Simulation summary

We ran r2SCAN+rVV10 on a surface Ta atom (bonded to H and 3 N; level with the adsorbate-free surface's top heavy atom) beside reacted acetic acid (split into C2H3O (on Ta), O (on Ta) and H (on Ta)) on bare θ-TaN(0001), ending in Ta (adsorbate coverage of 1.12 per nm²) (remark: the surface is metastable, as it has a lower form; other products may be lower) and found that its tantalum–hydrogen bond length is 2.01 Å, its smallest bonded Ta–N distance is 2.23 Å and its largest bond length d(Ta–N) is 2.24 Å.